Calculated properties

When rhombohedral InAlN2 in R-3m, No. 166 is calculated with PBEsol, the formation energy is -0.64 eV/atom.